## trigonal Ge2TeO6(0001) surface (space group P31m, #157)
r2SCAN+D4 results
remark: may be polar
surface energy: 1.03 J/m2

## La5Nd3O12 (space group I212121), (011) surface
r2SCAN results
surface energy: 0.97 J/m2

## Mn12BP23 (space group P1)
r2SCAN results
ρ_calc: 4.67 g/cm3
energy above the convex hull of competing phases: 113 meV per atom
cohesive energy: 3.75 eV atom⁻¹
electronic DOS g(EF): 0.15 per eV per atom

## triclinic Al5O10As (space group P1, #1), species: O2
r2SCAN results
reaction energy for O2 evolution: 3.10 eV per molecule
first-stage gravimetric O2 release capacity: 4.3 %